Computed values

Zn2Pt2La(100) surface (space group I4/mmm), 8.0 Å thick film
functional: r2SCAN+SOC
calculated electronic band gap: 0.00 eV